DFT results

Within HSE06 (partly with r2SCAN force constants) + T-matrix and Boltzmann transport, Ir on In's site in bixbyite In2O3 (Ia-3) (S6-symmetric In site, charge +1, 1 unpaired electron, no free-carrier scattering, 1e20 defects/cm³) (remark: the same calculation in r2SCAN missed its lab check on dopants that give free carriers; the defect's scattering is probably a little low; leaves out scattering by the defect's spin or reorientation) is found to have a reduction of the lattice thermal conductivity at 300 K of 4.9 % and an added thermal resistivity at 300 K of 4.1 m K/kW.
Within PBEsol (partly with r2SCAN force constants) + T-matrix and Boltzmann transport, Co_i in 2H-aluminum nitride (charge state +1, 2 unpaired electrons, free-carrier scattering neglected, defect concentration 1 × 10²⁰ cm⁻³, directionally averaged) (remark: the same calculation in r2SCAN missed its lab check on dopants that give free carriers; the defect's scattering is probably a little low; leaves out scattering by the defect's spin or reorientation) is found to have a reduction of the lattice thermal conductivity at 300 K of 56 % and an added thermal resistivity at 300 K of 4.0 m K/kW.
Ni_i in wurtzite zinc oxide (charge state +2, 2 unpaired electrons, free-carrier scattering neglected, defect concentration 1 × 10²⁰ cm⁻³, directionally averaged) was studied in r2SCAN + T-matrix and Boltzmann transport (remark: this method missed its lab check on dopants that give free carriers; the defect's scattering is probably a little low; leaves out scattering by the defect's spin or reorientation), where its reduction of the lattice thermal conductivity at 300 K equals 40 % and its added thermal resistivity at 300 K equals 14 m K/kW.